- orthorhombic ScGaAlN₃ in Imm2, +1.5% axial strain along [010] at fixed cross-section: HSE06 hybrid DFT calculated direct band gap 3.369 eV
- monoclinic ScGa₂ in P2₁/m: HSE06 hybrid DFT electronic density of states near the Fermi level (within about 0.4 eV) 0.438 states/eV per atom
- rhombohedral Hg₃MgSe₄ in R3m: DFT-LDA V/N 27.6 Å³ per atom
- rhombohedral ZnRhF₆ in R-3, +0.8% biaxial strain parallel to (0001): DFT (PBEsol) calculated bandgap energy 0.00 eV
- rhombohedral PbWF₆ in R-3: r2SCAN meta-GGA (remark: without LO-TO splitting) highest optical phonon frequency at Γ 568 1/cm
- Ca3N2 in P-3m1, -2.4% biaxial strain in the (10-10) plane: TPSSh V/N 17.2 Å³ per atom
- tetragonal ZrMo₅ in P4/mmm: r2SCAN meta-GGA (remark: without LO-TO splitting) highest optical phonon frequency at Γ 268 1/cm
- Cu6Zn2N in P4/mmm: DFT (PBEsol) electronic density of states near the Fermi level (within about 0.2 eV) 0.266 states/eV per atom, shear modulus (VRH average) 51.04 GPa, Hill Young's modulus EH 136.7 GPa, elastic tensor component C11 261.8 GPa, elastic tensor component C12 102.6 GPa, elastic tensor component C13 105.5 GPa
- tetragonal ZrTiPd in P4/mmm: optB86b-vdW ΔEf -0.46 eV/atom
- trigonal SnPbGe₂Te₆ in P312: mBEEF electronic density of states near the Fermi level (within about 0.2 eV) 0.282 states/eV per atom
- silicon-III, under +3.6% shear between [001] and [110]: SCC-DFTB (tight binding) calculated bandgap energy 0.00 eV; vs observed: unstrained Si (BC8, Ia-3): band gap 0.03 eV (direct)
- CdZn4Te5 in R3m: vdW-DF-cx harmonic mean of the directional hole effective masses 0.220 m0
- orthorhombic MgZn₃Se₃Te in Pmm2: TPSS V/N 25.3 Å³ per atom
- cubic ScCoPdIn in F-43m: HSE06 hybrid DFT (remark: without LO-TO splitting) highest optical phonon frequency at Γ 233 1/cm
- trigonal Ti₂S₃Se in P-3m1: r²SCAN+D3(BJ) V/N 19.8 Å³ per atom
- orthorhombic ZrSiSb₂ in Amm2: DFT (PBEsol) calculated bandgap energy 0.00 eV
- orthorhombic V₅Pt in Cmmm: PET-OMat-S (machine-learned potential) V/N 13.7 Å³ per atom
- InGaZnO4 in R3m, -1.5% uniaxial strain along [1-100]: DFT-LDA V/N 11.4 Å³ per atom
- cubic HfIrAl in F-43m: vdW-DF2 (remark: without LO-TO splitting) highest optical phonon frequency at Γ 208 1/cm
- cubic Mo₃Ni in Pm-3n: EAM (force field) longitudinal acoustic velocity (polycrystalline average) 5.862 km s⁻¹, transverse sound velocity vt of the polycrystalline aggregate 3.159 km s⁻¹, elastic Debye temperature θD 423.3 K
- tetragonal Sc₂Au₂CdCu in I4/mmm: HISS electronic density of states near the Fermi level (within about 0.4 eV) 0.182 states/eV per atom
- orthorhombic SnGe₄ in Imma, +1.2% biaxial strain parallel to (100): r2SCAN meta-GGA lowest q = 0 optical phonon frequency ν_opt (minus sign if imaginary) 51.27 1/cm
- BaRhSi3 in I4mm: DFT-LDA electronic density of states near the Fermi level (within about 0.2 eV) 0.360 states/eV per atom
- tetragonal ScMnPt₂ in I4/mmm, cell parameters taken from TiMnPt₂: DFT (PBEsol) net magnetization 0.98 μB per atom